Compound  System  Theory  Remark  net rise of the H₂O over the first 16.3 fs [Å]  net rise of the H₂O over the first 32.8 fs [Å]  net rise of the H₂O over the first 50.8 fs [Å]  net rise of the H₂O over the first 70.3 fs [Å]  net rise of the H₂O over the first 92.8 fs [Å]  net rise of the H₂O over the first 118.3 fs [Å]
reconstructed amorphous SiO₂ with OH, plus 4.1 HF per nm²  recoil ejection of H2O from the surface, H₂O given 1.048 eV along the outward surface normal as one unit, without covalent bonds to the substrate, H the outermost atom, 1.45 nm² cell, T = 0 K, one MD run  r²SCAN molecular dynamics  may be off, as the trajectory didn't conserve energy well; a learned potential made the glass  0.53  1.03  1.52  2.00  2.51  3.03